Calculated properties

crystal  case  method  remark  desorption energy of the etch product [eV]
α-AlF3(01-12) at its sixfold-coordinated site  reaction Al(SCH3)2* + F* → Al vacancy + AlF(SCH3)2(g) at a top Al atom (originally bonded to 6 F), 1.92 nm² surface cell  RPBE//r²SCAN+rVV10  not checked against measurements  2.47